Calculated properties

1. the reaction Cu(hfac)2* → Cu(hfac)* + hfac* on Al/Cu-terminated η2-CuAl(001) (axes b < c < a), hfac: hexafluoroacetylacetonate: rev-vdW-DF2 (remark: it probably has a faster way to split; an earlier saddle may be higher) length of the breaking Cu-O bond in the transition state 3.65 angstrom, imaginary frequency of the transition state (magnitude, rigid slab) 21 cm^-1, net Bader charge of the adsorbate at the transition state -3.41 e, ZPE correction to the forward barrier -0.02 eV
2. Cl2 adsorbed on bare Pd(111), coverage 0.95 per nm², reacted: split into 2 × Cl (on Pd), 1 Cl-Cl bond opened: rev-vdW-DF2 length of the shortest adsorbate-to-surface Cl-Pd bond 2.44 angstrom
3. GaN, pair made of Ga-site Be and a N-site vacancy (BeGa–VN), net magnetization 0 μB (q = +2), 1 μB (q = +1): hybrid DFT (HSE06) (remark: one charge is never the lowest (negative U)) (2+/+) thermodynamic transition level above the valence band edge 1.14 eV, (2+/+) thermodynamic transition level below the conduction band edge 2.07 eV
4. reaction Pt(CH3)2(cod)(g) + 11 H2(g) → Pt(s) + 10 CH4(g), cod: 1,5-cyclooctadiene: RPBE//rev-vdW-DF2 (remark: this method missed its lab check, putting depositions too far uphill) electronic reaction energy ΔEr -11.25 eV, reaction Gibbs energy at 200 °C with all gaseous species at partial pressures of 1 bar -9.32 eV, reaction Gibbs energy at 300 °C with all gaseous species at partial pressures of 1 bar -9.23 eV, reaction Gibbs energy at 400 °C with all gaseous species at partial pressures of 1 bar -9.10 eV
5. thermal ALD, Ni(iPr-dad)2 → CH3CH2OH, Ni on Ni(111), doses: 10 Pa for 2 s then 100 Pa for 10 s, with 5 s purges, iPr-dad: 1,4-diisopropyl-1,4-diazabutadiene: a mean-field microkinetic model on r²SCAN+rVV10//rev-vdW-DF2 (worse than guessing on published processes) (remark: this model missed its lab check; the model has no sink for the precursor's carbon, so any that stays limits growth; no growth of Ni, with solid C favoured; that may be false, as this functional puts deposition too far uphill) net Ni GPC at 100 °C 0.00 atoms/nm², net Ni GPC at 200 °C 0.00 atoms/nm², net Ni GPC at 300 °C 0.00 atoms/nm², net Ni GPC at 400 °C 0.00 atoms/nm²
6. hydroxylated (0001) surface of α-Al2O3 at a bridging OH coverage of 15.3 nm⁻², band of the O-H stretch of OH bonded to two Al (2 modes per cell) at the reacting site after the step O-SiMe3* + ZnEt2 → O-ZnEt* + SiMe3Et (earlier: SiMe3(NMe2) binds at O-H and loses NMe2 as HNMe2), A_cell = 1.4 nm²: DFT-PBEsol (remark: such values missed their lab check in r2SCAN+rVV10; another conformer than in r2SCAN+rVV10; the product may have lower forms) intensity-weighted average harmonic wavenumber 3766 cm^-1
7. the gas-phase dissociative ionization e⁻ + Sb(SMe)3 → Sb(SMe)2⁺ + SMe + 2 e⁻: B2GP-PLYP-D3(BJ)//ωB97X-D3(BJ) (remark: not checked against measurements) thermodynamic energy threshold E_thr at 0 K 9.18 eV
8. amorphous In-Ga-O with In:Ga = 2:1, In atom (bonded to 6 O; 3.89 Å from the defect) at an O vacancy with one H 4.3 Å away (charge -1; as H on metal; the missing O was bonded to 2 In and 1 Ga; the metals nearest to the vacant site are In at 1.8 Å, In at 2.0 Å, In at 2.2 Å, In at 2.3 Å and In at 3.8 Å): DFT (r2SCAN) (remark: such values missed their lab check, which had only other elements; a learned potential made the glass; it may ionize in a larger cell; metals trap two of the electrons, and in HSE06 such forms are almost never as stable as charge +1) ¹¹⁵In nuclear quadrupole coupling constant (C_Q) -176 MHz, electric-field-gradient (EFG) asymmetry η 0.49
9. bare (0001)-oriented cobalt surface, adsorbed product of the step InMe3 → InMe2* + Me*, at a coverage of 1.19/nm²: r²SCAN on r²SCAN+rVV10 geometries (remark: the product may have lower forms) Φ (with adsorbate) 4.45 eV
10. L1₂ Al3Sc Σ3 (112)[1-10] symmetric tilt grain boundary with Ru replacing Al, areal solute density 0.61 atoms/nm²: r²SCAN + Landauer transport (remark: this method missed its lab check on pure metals' clean boundaries; may not be converged) added area-specific resistance vs. the undoped boundary 0.21 fΩ m², RA 1.99 fΩ m², R̄ 52.8 %, G/A (Landauer) 0.2656 ×10¹⁵ S/m²
11. an extra Ta atom in amorphous Ir45Ta55, relaxed from the largest voids, mean over sites: DFT (r2SCAN) (remark: not checked against measurements; a learned potential made the glass; other atoms move most in some hops) solution energy at the easiest hop's saddle against bulk Ta 2.14 eV
12. Cu (Fm-3m), atomic silicon adsorbed on the (111) surface, Si adsorbed at the A-type step (close-packed, square microfacet) of unreconstructed (557), terrace width 12.4 Å, 7.6 Å of step per Si, coordinated to 2 Cu at the step foot, 2 at the step edge and 1 on the terrace: r²SCAN+rVV10 on rescaled PBEsol geometries (remark: not checked against measurements) E − E(most stable terrace site) -1.05 eV